Simulation summary

Task: estimate the harmonic transition-state theory on RPBE//rev-vdW-DF2 result for the reaction Ir(cyclo[CCH2CH2CHCHCH2CH2CH])(EtCp)* → Ir(EtCp)* + cyclo[CCH2CH2CHCHCH2CH2CH]* on Ir(111) (remark: no saddle was found on the path).
Answer: log₁₀ of the forward rate constant k<sub>f</sub> (s⁻¹) at 200 °C 1.2, log₁₀ of the forward rate constant k<sub>f</sub> (s⁻¹) at 300 °C 3.6, log₁₀ of the forward rate constant k<sub>f</sub> (s⁻¹) at 400 °C 5.3 and log₁₀(k_−1/s⁻¹), reverse step, per site with θ = 1 for each reacting adsorbate, T = 300 °C -1.9

Q: What does RPBE//r2SCAN+rVV10 give for the ligand transfer O* + NbF5 → O-NbF4* + F*, which hands F to a top In atom (originally bonded to 5 O) on bare bixbyite In2O3(111) (1.78 nm² cell) (remark: not checked against measurements)?
A: The adsorption energy before reaction (negative if bound) is -0.97 eV, the ΔE from the separated reactants to the product is -0.84 eV and the ΔE (separated reactants → product, best site) is -0.64 eV.

Task: estimate the r2SCAN+rVV10 with PBEsol's Born charges and ε∞ result for a (110)-stacked superlattice of MgO and BeO, both in the sodium chloride structure (5 and 1 cation planes in turn, stress-free, space group Pm, pseudocubic axes a ≤ b, single domain at 0 K and fixed strain) (remark: not checked against measurements; r2SCAN+rVV10 misses the rise in permittivity seen in real (Be,Mg)O films).
Answer: avg. static dielectric constant κ 9.26, static dielectric constant along the stacking direction 8.68, ε<sub>s</sub> along a 8.99, static relative permittivity along the b axis 8.99 and c-axis static dielectric constant 9.82

Q: What does PBEsol give for the band of the twist of NH2 bonded to Al and N (mixed with the rock of NH2 bonded to Al and N; one mode per cell) at the reacting site after the step N2H4(g) → N2H3* + H* (at two bonded surface atoms (bare Al and bare N)) on clean AlN(10-10) (1.2 nm² per periodic cell) (remark: not checked against measurements; the product may have lower forms; rough, from few k-points)?
A: The per-cell infrared absorption intensity summed over x and y in the surface plane is 8.9 km/mol.

Q: What does HSE06-D3(BJ)//r2SCAN+rVV10 with a ωB97M-V cluster correction give for the reaction H(g) + CH3* → CH4(g) (abstraction by a radical) at a surface C atom on (000-1)-oriented 4H-SiC with an otherwise H-saturated surface (a neighbouring C is H-terminated, 0.98 nm² supercell) (remark: not checked against measurements)?
A: The reactant adsorption energy (negative if bound) is 0.03 eV, the reaction energy after byproduct desorption, relative to the separated reactants is -0.87 eV, the reaction energy from isolated reactants to adsorbed products (before desorption) is -1.03 eV and the desorption energy of the gaseous byproduct is 0.17 eV.

Q: What does r2SCAN give for an interstitial chlorine atom (Cl<sub>i</sub>) in zinc-blende GaP (F-43m, cubic) (at the global minimum of its migration energy profile) (remark: a rival form or path lies close; not checked against measurements)?
A: The lowest principal value of the elastic dipole tensor for q = +1, E<sub>F</sub> = E<sub>VBM</sub> (positive = expansive) is 7.2 eV, the intermediate principal value of the elastic dipole tensor (positive = expansive) for charge state +1, Fermi level at the VBM is 7.3 eV and the largest principal value of the elastic dipole tensor in charge state +1 with the Fermi level at the VBM (positive for lattice expansion) is 26.1 eV.

Q: What does rev-vdW-DF2 give for SiMe3(OMe) adsorbed on bare NiSi(010), in the setting Pnma, whose b is the shortest axis (intact molecule, surface coverage 0.89 nm^-2) (remark: not checked against measurements; may include a relaxation of the slab itself; the thin slab distorts; the surface is metastable, as it has a lower form)?
A: The adsorption energy E<sub>ads</sub> (negative = exothermic) is -0.90 eV.

Q: What does r2SCAN ΔSCF on r2SCAN+rVV10 geometries give for a surface N atom (bonded to 5 Ti, and to C of the adsorbate; 0.4 Å above the adsorbate-free surface's top heavy atom) beside intact adsorbed tBuCOOH on clean TiN(100) (coverage 0.86 × 10¹⁴ cm⁻²) (remark: its lab check passed, but had no case like this; at best metastable, as a reacted form is lower)?
A: The N 1s XPS peak position on a Fermi-referenced binding-energy scale calibrated with one measured line is 397.44 eV, the N 1s relative binding energy (substrate line set to zero) is 0.23 eV, the initial-state term of ΔE<sub>B</sub>(N 1s) relative to the substrate line is -0.06 eV and the final-state component of the N 1s CLS (referenced to the substrate line) is 0.29 eV.